Calculated properties

Calculations on a complex of a Ge substitutional on Ga and a P substitutional on N in wurtzite gallium(III) nitride (in the q = +1 charge state) with r²SCAN (remark: such values missed their lab check) yield an initial-state chemical shift of the N 1s binding energy with respect to the defect-free host, averaged over 3 atoms located 2.4 Å from the center of the defect of 0.95 eV. With r²SCAN, we obtain for interstitial H in wurtzite AlN (P63mc) (charge -1) (remark: such values missed their lab check) an average initial-state N 1s core-level shift (CLS, binding-energy scale) from pristine bulk for 3 atoms in the shell 2.3 Å from the defect center, lower in value of the shell's 2 environments of -0.91 eV and an initial-state ΔE_B(N 1s) w.r.t. perfect crystal (avg. of 3 atoms at r = 2.3 Å from defect center, higher-valued of 2 site types at this r) of -0.64 eV. With r²SCAN, we obtain for a Se substitutional on N in beta-silicon nitride (q = -3, 3-fold coordinated N site, host N–Si bond lengths 1.73–1.74 Å) (remark: such values missed their lab check) an initial-state chemical shift of the N 1s binding energy with respect to the defect-free host, averaged over 2 atoms located 2.6 Å from the center of the defect of -1.78 eV, an initial-state chemical shift of the N 1s binding energy with respect to the defect-free host, averaged over 2 atoms located 2.7 Å from the center of the defect of -2.19 eV, an average initial-state N 1s core-level shift (CLS, binding-energy scale) from pristine bulk for 2 atoms in the shell 3.3 Å from the defect center, lower in value of the shell's 2 environments of -1.78 eV, a N 1s BE(defective) − BE(pristine), initial state only, single atom, higher-valued of 2 kinds of site at 3.3 Å from the defect centre of -1.58 eV, an initial-state chemical shift of the N 1s binding energy with respect to the defect-free host, averaged over 2 atoms located 3.5 Å from the center of the defect of -1.43 eV and an initial-state chemical shift of the N 1s binding energy with respect to the defect-free host, averaged over 2 atoms located 3.6 Å from the center of the defect of -1.34 eV. With r²SCAN, we obtain for C on N's site next to interstitial H in Si2N2O (Cmc21) (charge 0) (remark: such values missed their lab check) a N 1s BE(defective) − BE(pristine), initial state only, single atom, higher-valued of 2 kinds of site at 3.1 Å from the defect centre of 0.20 eV, a nitrogen 1s initial-state core-level shift (CLS) in binding energy with respect to the pristine crystal, for the one atom with the lower value among 2 inequivalent types 3.3 Å from the center of the defect of -0.01 eV, a N 1s BE(defective) − BE(pristine), initial state only, single atom, higher-valued of 2 kinds of site at 3.3 Å from the defect centre of 0.08 eV and an initial-state shift in O 1s core-electron binding energy (ΔCEBE) from its perfect-crystal value, for a single atom 3.3 Å from the defect center of 0.13 eV.